Simulation summary

Hf0.5Zr0.5O2:Ga (Pca2₁, 12.5% cation-site substitution, 3.12% of O sites vacant for charge balance) (on a (111) polar-phase template at 0% epitaxial strain, in its own energetically favored orientation, one Hf14Zr14Ga4O62 quasirandom configuration) was studied in r2SCAN+rVV10 (remark: not checked against measurements), where its shortest pseudocubic lattice parameter equals 5.013 Å, its intermediate pseudocubic lattice parameter equals 5.073 Å and its largest pseudocubic lattice parameter equals 5.248 Å.
Within DFT (LDA), ZrO2 in the tetragonal P42/nmc structure with Y replacing 3.12% of the cations and H replacing 1.56% of the anions (stress-free, Zr31YO63H SQS supercell, one configuration) (remark: not checked against measurements) is found to have a shortest pseudocubic lattice parameter of 5.037 Å, an intermediate pseudocubic lattice parameter of 5.037 Å and a largest pseudocubic lattice parameter of 5.112 Å.
Within DFT (r2SCAN), tetragonal P42/nmc Hf0.5Zr0.5O2 with Sn substituting 6.25% of the cations (on a (111) polar-phase template at -2% epitaxial strain, in its own energetically favored orientation, one Hf15Zr15Sn2O64 quasirandom configuration) (remark: not checked against measurements; the tetragonal cell is distorted, and is tetragonal only on average) is found to have a shortest pseudocubic lattice parameter of 5.119 Å, an intermediate pseudocubic lattice parameter of 5.123 Å and a largest pseudocubic lattice parameter of 5.307 Å.
Within DFT (LDA), antipolar orthorhombic (Pbca) ZrO2 with Al on 12.5% of the cation sites and compensating vacancies on 3.12% of the O sites (clamped to the polar phase's (111) plane at +2% biaxial strain, in its own lowest orientation, one quasi-random Zr28Al4O62 cell) (remark: not checked against measurements; the antipolar phase is strongly distorted) is found to have a shortest pseudocubic lattice parameter of 5.036 Å, an intermediate pseudocubic lattice parameter of 5.064 Å and a largest pseudocubic lattice parameter of 5.108 Å.